Computed values

Task: estimate the ωB97X-D3(BJ) result for gaseous YCl3(thf) (name: trichloro(tetrahydrofuran)yttrium).
Answer: zero-point energy 3.345 eV

Task: estimate the rev-vdW-DF2 result for HCHO* → CH2* + O* on Ru(0001) at a p-cymene precoverage of 0.6 nm⁻² (1.59 nm² cell, cymene: p-cymene) (remark: this method missed its lab check on clean surfaces' barriers; the clean surface's cell may differ in width).
Answer: transition-state energy relative to that on the clean surface, both referenced to the gas phase 0.04 eV

Task: estimate the rev-vdW-DF2//r²SCAN+rVV10 result for the reaction O-SnMe(NMe2)2* + H2O → O-SnMe(NMe2)(OH)* + HNMe2 (co-reactant's ligand exchange; following O-H* + SnMe(NMe2)3 → O-SnMe(NMe2)2* + HNMe2; the grafted Sn is bonded to one O and one OH of the surface) on hydroxyl-covered β-Ga2O3(010) surface bearing 5.8 terminal and 5.8 bridging OH groups nm⁻² (1.37 nm² slab cell) (remark: not checked against measurements; includes a rearrangement after desorption).
Answer: E_des of the gaseous product -0.24 eV

Task: estimate the r²SCAN+rVV10 on rev-vdW-DF2 geometries result for an ordered monolayer of the amine C18H39N (R-NH2 → RNH2*, R = octadecyl) on bare (111)-oriented silver surface (5.56 molecules/nm², 2 per cell) (remark: this kind of calculation missed its lab check; such changes were mostly too negative; not every molecule is bonded to the surface).
Answer: work function shift ΔΦ on coating -1.87 eV

Task: estimate the RPBE//rev-vdW-DF2 result for breakdown of CH2CO already adsorbed on iridium (100) into CH2* and CO* (remark: not checked against measurements).
Answer: reaction energy with each species adsorbed separately -0.98 eV

Q: What does r²SCAN on HSE06 geometries give for germanium on the aluminum site adjacent to lanthanum on the aluminum site in alpha-Al2O3 (space group No. 167) (charge +2, spin 1/2, about C1 symmetry, nucleus: O with 3 Al at 1.87 to 1.94 Å, 1 O at 2.09 Å and 1 La at 2.21 Å, 2.09 Å from the atom with the most spin) (remark: in a test radical the isotropic part was over 25% off the all-electron value)?
A: The ¹⁷O A_iso is -83.1 MHz and the anisotropic part b of the ¹⁷O hyperfine interaction (A∥ = a_iso + 2b) is -58.1 MHz.

Q: What does HSE06 give for tantalum on the gallium site in cubic ordered Ga0.875Al0.125As (space group No. 216) (ordered alloy, Wyckoff position 4a, coordinated by 4 As at an average distance of 2.46 Å)?
A: The dNN(Ta–As) at q = +2 is 2.48 Å, the Ta dopant offset from the lattice site at q = +2 is 0.07 Å, the dNN(Ta–As) at q = +1 is 2.50 Å, the Ta dopant offset from the lattice site at q = +1 is 0.05 Å, the dNN(Ta–As) at q = 0 is 2.51 Å and the Ta dopant offset from the lattice site at q = 0 is 0.01 Å.

Task: estimate the r²SCAN+rVV10 result for the band of the symmetric C-H stretch of CH2 bonded to C and N (2 modes per cell) at the reacting site after the step O-H* + SiMe3(NEt2) → O-SiMe2(NEt2)* + CH4 on amorphous SiO2 with 4.1 OH per nm² (1.5 nm² cell) (remark: not checked against measurements; one small patch, and a learned potential made the glass; the product may have lower forms).
Answer: IR intensity per cell from the dynamic dipole normal to the surface 19 km/mol

Task: estimate the RPBE-D3//r²SCAN+rVV10 result for Pt(MeCp)Me3 adsorbed on hydroxylated monoclinic HfO2(001), with 7.6 bridging OH per nm² (non-dissociative adsorption, θ = 0.95 nm⁻²) (remark: not checked against measurements).
Answer: adsorption energy (negative if bound) -0.85 eV

Q: What does HSE06 give for hydrogen at an interstitial site in wurtzite BeO (space group No. 186) (total magnetic moment 0 μB for q = +1 and 1 μB for q = 0, metastable configuration at q = +1) (remark: one charge is never the lowest (negative U); from an extrapolated curve; such values missed their lab check)?
A: The Franck–Condon relaxation energy in charge state 0 after a vertical transition from charge state +1 is 4.11 eV.

Q: What does r²SCAN on r²SCAN+rVV10 geometries give for a surface Cu atom (bonded to 9 Cu, and to F of the adsorbate; level with the adsorbate-free surface's top heavy atom; one of 5 alike) beside intact adsorbed SnF4 on bare (111)-oriented copper surface (coverage 1.14 × 10¹⁴ cm⁻²) (remark: partly dissociated, with a bond stretched by over 18%)?
A: The Q_Bader of Cu (ground state) is 0.17 e, the q_Bader(Cu) with the core hole (hole charge included) is 0.66 e and the range of initial-state Cu 2p3/2 core-level shifts among like atoms (max − min) is 0.19 eV.

Task: estimate the r²SCAN result for an In atom (bonded to 5 O; 3.63 Å from the defect) at interstitial H (charge +1; as a hydroxyl; nearest metals Ga at 2.4 Å, In at 2.6 Å, Ga at 2.6 Å, In at 2.9 Å and In at 2.9 Å) in amorphous In-Ga-Zn-O (In:Ga:Zn = 3:1:1) (remark: such values missed their lab check, which had only other elements; a learned potential made the glass).
Answer: C_Q (e²qQ/h) of ¹¹⁵In 147 MHz and EFG asymmetry parameter η 0.66

Task: estimate the ωB97M-V//ωB97X-D3(BJ) result for gaseous VO(OEt)3 (name: triethoxooxovanadium).
Answer: contribution of oxygen 2p atomic orbitals to the molecular orbital that loses an electron on vertical ionization 79 %, contribution of carbon 2p atomic orbitals to the molecular orbital that loses an electron on vertical ionization 13 %, contribution of hydrogen 1s atomic orbitals to the molecular orbital that loses an electron on vertical ionization 6 % and root-mean-square orbital radius r_rms of the electron removed by vertical ionization 2.3 Å

Task: estimate the HSE06 (partly with r²SCAN force constants) + T-matrix result for tantalum at an interstitial site in 4H-SiC (polytype 4H, total charge Q = +3) (remark: not checked against measurements; the defect's scattering is probably a little low; a charged defect's resonance can depend on the cell's size; from a small supercell, whose images affect the defect strongly).
Answer: first (lowest) phonon-scattering resonance frequency, from phase shifts, whether sharp or broad 3.5 THz

Task: estimate the HSE06-D3(BJ) on r²SCAN+rVV10 geometries result for a bilayer of SnSSe (Se-Sn-S from the bottom) on SnSe2 in AbC CaB stacking (sites lettered from the bottom, anions in capitals, strained to a common lattice) (remark: not checked against measurements; sensitive to the layer spacing, which this method didn't relax).
Answer: relative stacking energy (AbC AbC taken as zero) 132.02 meV per unit cell

Q: What does rev-vdW-DF2 give for the band of the symmetric Rh-N stretch of N bonded to two C and two Rh (mixed with the motion of the slab's own bonds; one mode per cell) at the reacting site after the step SiMe3(NMe2) → SiMe3* + NMe2* on bare Rh(111) (1.0 nm² cell) (remark: not checked against measurements; the product may have lower forms)?
A: The IR intensity per cell from the dynamic dipole normal to the surface is 2.1 km/mol.

Q: What does HSE06 give for a Si atom (bonded to 3 O at 1.61 to 1.65 Å and 1 C at 1.82 Å; 1.3 Å from the defect's centre; 0.4 Å into the amorphous SiO2 from the interface) at a Si vacancy (charge -2; 0.7 Å into the 4H-SiC from the interface) in a stack of heterostructure of SiO2 on 4H-SiC with (11-20) substrate orientation (remark: one small model of the interface; atoms move off their sites; not converged with the cell's size)?
A: The IAO partial charge on Si in the ground state is 1.63 e.

Q: What does B3LYP-D4/C-PCM give for germanium-silicon bond oxidation by an aqueous etchant of H2O2 plus HF in the GeH(SiH3)(OH)-SiH3 cluster used to model SiGe (multi-step oxidation pathway, 3 extra explicit waters, 1 mol L⁻¹ pre-associated etchant) (remark: this method missed its lab check; ωB97M-V's barriers for Ge and SiGe are far above those from measured etch rates)?
A: The increase in Gibbs energy at 25 °C across the pair of points setting the barrier in ωB97M-V is 63.8 kJ mol⁻¹.

Q: What does r²SCAN give for aluminum on the silicon site adjacent to magnesium on the silicon site in beta-Si3N4 (lowest-energy configuration for each charge state) (remark: not checked against measurements)?
A: The lowest principal value of the elastic dipole tensor for q = -1, EF = E_VBM (positive = expansive) is 9.1 eV, the intermediate principal component of the defect elastic dipole in charge state -1, Fermi energy at the valence-band maximum, positive for a defect that expands the host is 17.5 eV and the highest elastic dipole principal value for the defect with charge -1, Fermi level at the top of the valence band (expansion positive) is 26.7 eV.

Task: estimate the HSE06 result for an O vacancy near the interface of amorphous SiO2 on β-Ga2O3(-201) (5.7 Å into the amorphous SiO2 from interface 1, at a site bonded to 2 Si, Fermi level at the VBM of β-Ga2O3, against O2 molecules) (remark: one site in one model; not converged with the cell's size; not checked against measurements).
Answer: formation energy of the defect with charge q = +2 1.81 eV

Task: estimate the PBEsol result for wurtzite-type ZnS with magnesium substituted on 16.7% of the cation sites (zero stress, single Zn40Mg8S48 SQS, monodomain state) (remark: not checked against measurements).
Answer: second-order elastic constant C11 116 GPa, second-order elastic constant C12 58 GPa, second-order elastic constant C13 47 GPa, second-order elastic constant C33 134 GPa and second-order elastic constant C44 26 GPa

Q: What does r²SCAN give for an O atom (bonded to 2 Ga and 2 Zn; 3.33 Å from the defect) at interstitial H (charge -1; as a hydroxyl; nearest metals Ga at 2.4 Å, Zn at 2.7 Å, Ga at 2.7 Å, Ga at 3.0 Å and Zn at 3.1 Å) in amorphous Ga-Zn oxide (Ga:Zn = 2:1) (remark: such values missed their lab check; a learned potential made the glass; metals trap two of the electrons)?
A: The electric quadrupole coupling constant C_Q of the O-17 nucleus is 2.23 MHz and the EFG asymmetry parameter η is 0.15.

Task: estimate the PBEsol on HSE06 geometries result for an O vacancy (charge +2; 0.2 Å into the amorphous InGaZnO4 from the interface; nearest its centre are O at 1.7 Å, Al at 2.1 Å and Zn at 2.3 Å) in a stack of amorphous InGaZnO4 with an amorphous Al2O3 overlayer (remark: atoms' shifts narrowly missed their lab check; one small model of the interface; includes a wider rearrangement of the stack).
Answer: initial-state O 1s XPS shift produced by the defect at a single atomic site 3.4 Å from its center 0.60 eV, initial-state Zn 2p XPS shift produced by the defect at a single atomic site 3.4 Å from its center 0.27 eV, initial-state O 1s XPS shift produced by the defect at a single atomic site 3.5 Å from its center 0.42 eV and initial-state O 1s XPS shift produced by the defect at a single atomic site 3.7 Å from its center 0.63 eV

Task: estimate the r²SCAN with HSE06 band edges result for silicon on the hafnium site in ordered Hf0.5Zr0.5O2 (space group No. 2) (ordered alloy) (remark: the carriers may be the host's own; a charge may not be stable; a further charge may be stable).
Answer: maximum stable charge state, q_max 3 e